{"formula": "vacuum-separated ZrO2 (110) slab containing 6 cation planes and constructed from the tetragonal structure (space group P42/nmc)", "case": "indices for (a, b, c) = (3.6, 3.6, 5.2) Å, 1 HCl(ads) per 26 Å² on each side", "xc": "r²SCAN+rVV10", "remark": "not checked against measurements", "energy of the parent bulk crystal relative to the bulk monoclinic (P21/c) phase [meV per cation]": 60.9}